According to r2SCAN+SOC, the (001) surface of InI2 (space group Pnna) (11.0 Å film) (remark: doubtful: it includes the strain energy of another functional's geometry) has a surface energy of 0.04 J/m².

At the PET-OMat-S+D3(BJ) (machine-learned potential) level, a (010) slab of Ba2 Se3 (space group P-1) (film 9.8 angstroms in thickness) shows a surface energy of 0.55 J/m².

At the DFT (PBEsol) level, a (11-20) slab of C1 Hf2 (space group R-3m) (film 8.2 angstroms in thickness) shows a surface energy of 2.97 J/m².

At the PET-OMAD-S (machine-learned potential) level, the (010) surface of Ag2HgGeS3Te (space group Cm) (8.0 Å film) shows a surface energy of 0.27 J/m².

At the r2SCAN+rVV10 level, a (010) slab of Mo1 P1 Rh1 (space group Pnma) (film 7.8 angstroms in thickness) shows a surface energy of 2.89 J/m².

According to HSE06 hybrid DFT, a (0001) slab of Co4 Ni3 (space group P6₃/m) (film 4.0 angstroms in thickness) (remark: doubtful: it includes the strain energy of another functional's geometry) has a surface energy of 1.67 J/m².

According to r2SCAN meta-GGA, the (010) surface of Ca5MnP4 (space group Cm) (4.0 Å film) (remark: not the ground state) has a surface energy of 0.72 J/m².

At the HSE06 hybrid DFT level, the (10-10) surface of Sr6SiSn2 (space group P-62m) (14.9 Å film) (remark: doubtful: it includes the strain energy of another functional's geometry) shows a surface energy of 0.60 J/m².

According to SevenNet-0 (machine-learned potential), the (010) surface of Sc2SiSe (space group Cmcm) (10.4 Å film) has a surface energy of 0.44 J/m².

According to r2SCAN meta-GGA, a (10-11) slab of Fe4 Ni1 (space group R-3m) (film 6.3 angstroms in thickness) has a surface energy of 2.41 J/m².

According to PET-MAD-S 1.6 (machine-learned potential), the (11-20) surface of CsLiZrF6 (space group P312) (8.2 Å film) has a surface energy of 0.62 J/m².

According to HSE06 hybrid DFT, a (010) slab of Ag1 In1 Mg2 S4 (space group Cm) (film 4.1 angstroms in thickness) has a surface energy of 0.39 J/m².

According to HSE06 hybrid DFT, a (010) slab of Au5 Sb2 Sn2 (space group C2/m) (film 4.4 angstroms in thickness) (remark: doubtful: it includes the strain energy of another functional's geometry) has a surface energy of 0.29 J/m².

According to DFT (PBEsol), a (001) slab of Ge2 Ho1 Ni1 (space group Cmcm) (film 4.1 angstroms in thickness) has a surface energy of 1.31 J/m².

According to vdW-DF2, a (10-10) slab of Ga4 Pt1 Ru3 (space group R-3m) (film 3.7 angstroms in thickness) (remark: doubtful: it includes the strain energy of another functional's geometry) has a surface energy of 0.98 J/m².

According to rVV10, a (100) slab of Pd1 Ta1 (space group P4/nmm) (film 6.6 angstroms in thickness) (remark: doubtful: it includes the strain energy of another functional's geometry) has a surface energy of 2.67 J/m².